Computed values

DFT (PBEsol) gives Ni₂AuAgSb₄ [P2/m] a lowest optical phonon at the zone centre (negative if imaginary) of 51.44 cm⁻¹.
PET-OMat-S (machine-learned potential) predicts that Ti₅W₂ [I4/mmm] has a lowest optical phonon at the zone centre (negative if imaginary) of 76.77 cm⁻¹.
r2SCAN+D3(BJ) gives COS [R3m] (under 1 GPa) a lowest optical phonon at the zone centre (negative if imaginary) of 127.5 cm⁻¹.
PET-OMat-S (machine-learned potential) predicts that ordered Sc₀.₄In₀.₄Ga₀.₂N [R3̄m] has a lowest optical phonon at the zone centre (negative if imaginary) of 63.36 cm⁻¹.
DFT (PBEsol) predicts that HgSiSe [P3m1] has a lowest optical phonon at the zone centre (negative if imaginary) of 75.85 cm⁻¹.
SevenNet-l3i5 (machine-learned potential) predicts that ZrCr₄Co [P4/mmm] has a lowest optical phonon at the zone centre (negative if imaginary) of 93.74 cm⁻¹.
SevenNet-l3i5 (machine-learned potential) predicts that Bi₆TeO₁₂ [R3̄] has a lowest optical phonon at the zone centre (negative if imaginary) of 64.44 cm⁻¹.
DFT (PBEsol) gives ScZrP2 [P4/mmm] a lowest optical phonon at the zone centre (negative if imaginary) of 138.7 cm⁻¹.
MACE-MPA-0 (machine-learned potential) predicts that MnNi₂Bi₃S₆ [C2/m] has a lowest optical phonon at the zone centre (negative if imaginary) of 38.28 cm⁻¹.
MACE-MPA-0+D3(BJ) (machine-learned potential) predicts that LaSeH [P6̄m2] has a lowest optical phonon at the zone centre (negative if imaginary) of 141.7 cm⁻¹.
r2SCAN meta-GGA predicts that Fe₃GaAl₂ [P4/mmm] (remark: doubtful: it relaxed to a cell whose proportions differ from the given one's by over 8%) has a lowest optical phonon at the zone centre (negative if imaginary) of 100.9 cm⁻¹.
PET-OMat-S (machine-learned potential) predicts that Ru4CoPt3Al8 [I4/mmm] has a lowest optical phonon at the zone centre (negative if imaginary) of 101.7 cm⁻¹.
r2SCAN meta-GGA predicts that ordered Rb₀.₅K₂.₅As [P3m1] has a lowest optical phonon at the zone centre (negative if imaginary) of 45.98 cm⁻¹.
MACE-MPA-0 (machine-learned potential) gives BaLaP₂O₈ [P3̄m1] a lowest optical phonon at the zone centre (negative if imaginary) of -61.79 cm⁻¹.
PET-OMat-S (machine-learned potential) gives ordered CdSnS₀.₅Te₁.₂₅Se₀.₂₅ [P2/m] a lowest optical phonon at the zone centre (negative if imaginary) of -62.19 cm⁻¹.
PET-MAD-S 1.6 (machine-learned potential) predicts that InAlWSe₆ [P3̄1c] has a lowest optical phonon at the zone centre (negative if imaginary) of -33.83 cm⁻¹.
HSE06 hybrid DFT predicts that TaPt₆Pb [P4/mmm] has a lowest optical phonon at the zone centre (negative if imaginary) of 45.63 cm⁻¹.
PET-OMat-S (machine-learned potential) gives Ir₄CuPd₃ [Fmm2] a lowest optical phonon at the zone centre (negative if imaginary) of 93.25 cm⁻¹.
rVV10 gives CH₃F₂NOS [P1̄] (under 2 GPa) a lowest optical phonon at the zone centre (negative if imaginary) of 40.35 cm⁻¹.
DFT (PBEsol) predicts that half-Heusler TiCoSb has a lowest optical phonon at the zone centre (negative if imaginary) of 238.3 cm⁻¹, a mean electronic relative permittivity of 19.84, a long-wavelength refractive index (mean over directions) of 4.454 and a birefringence (extraordinary less ordinary index) of 0.000.
DFT (PBEsol) gives Ti₂Ni₄ZnAl [P3̄m1] a lowest optical phonon at the zone centre (negative if imaginary) of 95.82 cm⁻¹.
PET-MAD-S 1.6 (machine-learned potential) gives ZnSiSe [P3m1] a lowest optical phonon at the zone centre (negative if imaginary) of 37.40 cm⁻¹.
BEEF-vdW gives ordered In₀.₅Ga₀.₅As [P3m1] (lattice parameters set to InGaP₂ values) a lowest optical phonon at the zone centre (negative if imaginary) of 34.58 cm⁻¹.
HSE06 hybrid DFT gives Ag6CdAl [P4/mmm] (remark: doubtful: the cells may differ in a second way, such as a distortion that only some of them made, so their differences needn't come from the stated change) a lowest optical phonon at the zone centre (negative if imaginary) of 76.28 cm⁻¹.